First-principles data

At the HISS level, HfAu4Cd (C2/m) (on the lattice of HfAu4Zn) shows a calculated bandgap energy of 0.00 eV.

At the DFT-PBEsol level, ordered Hf0.5Ti0.5Si2 (F222) (+2.4% biaxial strain in the (001) plane) shows an atomic volume of 15.4 Å^3/atom.